DFT results

DFT-PBEsol gives Sr4O3F2 (C2/m) a volume of 18.6 Å³ per atom. DFT-r2SCAN predicts that Sc3Ni2Ga (P4/mmm) has a volume of 16.6 Å³ per atom.